Calculated properties

formula	space group	case	method	remark	result
YLuCu4O8	I-4	-	DFT-PBEsol	-	DOS near EF (about ±0.4 eV) 0.399 states/eV per atom; near-EF spin polarization 25.69 %; highest spin moment of any atom 0.228 Bohr magnetons; energy relative to the composition-weighted average of YCu2O4 and LuCu2O4 in their I41/a forms 0.197 meV per atom
BiCu3S4(110) surface	Pmn2_1	9.9 Å thin film	DFT-HSE06	-	work function Φ 5.36 eV
Ta2CN(110) surface	Cmc2_1	4.1 Å thin film	rev-vdW-DF2	doubtful: it includes the strain energy of another functional's geometry	E_surf 3.03 J m-2
ordered TiSi0.5Ge1.5	C222	Sn substitutional on Si (SnSi), site fraction 1/6	DFT-r2SCAN	-	DOS near EF (about ±0.4 eV) 0.370 states/eV per atom